Simulation summary

Hartree-Fock predicts that Sb2Se2Te (space group R3m) (+1.2% shear strain between [11-20] and [0001]) has a theoretical bandgap energy of 4.6 eV.
DFT-r2SCAN gives Ti2InN MAX phase (-2.4% strain applied along the [1-100] axis) an avg. transverse strain εT of 0.569 %.
PET-OMat-S (machine-learned potential) predicts that Pd10Au2SeS (space group I4/mmm, No. 139) (-1% strain applied along the [001] axis) has a strain energy Es of 0.496 meV/atom and a uniaxial stress (tension positive) of -0.974 GPa.
DFT-r2SCAN gives ScHfIrCo (space group F-43m, No. 216) (under biaxial strain of +2% in the (110) plane) a magnetic moment per atom of 0.3 μB per atom.
DFT-r2SCAN predicts that CaMg2Ir (space group Cmcm, No. 63) has a unit cell dimension a of 4.243 Å, a lattice parameter b of 10.38 Å, a lattice parameter c of 8.003 Å, a volumetric mass density of 5.291 g/cm^3, a mean nearest-neighbor separation of 2.780 Å and a shortest Ir–neighbor distance in the first coordination shell of 2.704 Å.
DFT-PBEsol gives ordered Cd0.8Zn0.2S (space group R3m, No. 160) (+2.4% biaxial strain in (0001), no Poisson relaxation) a CBM effective mass of 0.11 m₀.
DFT-PBEsol predicts that MnRuIr4 (space group P2/m, No. 10) has a density of states within about 0.2 eV of the Fermi energy of 0.928 states/eV per atom, a spin polarization ratio near the Fermi energy of 9.83 % and a highest spin moment of any atom of 2.066 Bohr magnetons.
r2SCAN+rVV10 gives Bi3GaS3Te3 (space group Pm) a theoretical bandgap energy of 0.7 eV.
PET-MAD-S 1.6 (machine-learned potential) predicts that InPbGaF6 (space group P312, No. 149) has an average volume per atom of 18 A^3/atom.
PET-OMat-S (machine-learned potential) gives ordered CGe0.25Si1.75 (space group P3m1, No. 156) an average volume per atom of 14 A^3/atom.
sX-LDA gives NaLiSc2S4 (space group P3m1, No. 156) (at 4 GPa) a theoretical bandgap energy of 2.1 eV.
DFT-PBE predicts that Sr2Co2As3 (space group C2/m, No. 12) has an E_f of -0.6 eV/atom.
DFT-r2SCAN gives Pb3Si4C5 (space group P3m1, No. 156) a volumetric mass density of 6.510 g/cm^3, a mean nearest-neighbor separation of 1.983 Å, a unit cell dimension a of 3.196 Å, a lattice parameter c of 22.90 Å and a mean first-shell distance ⟨R⟩ for the Pb site of 2.933 Å.
DFT-PBEsol predicts that Hf3Ni3Ge2Si (space group P-62m, No. 189) (under biaxial strain of +1.2% in the (10-10) plane) has an average volume per atom of 15 A^3/atom.
HSE06+D3(BJ) predicts that C4H4TlI3N2 (space group P-1, No. 2) (at 2 GPa) (remark: doubtful) has a directionally averaged hole effective mass (harmonic mean) of 3.388 m₀.
DFT-PBEsol predicts that Ti4O5 (space group I4/m) (-2% biaxial strain in the (100) plane) has an average volume per atom of 10 A^3/atom.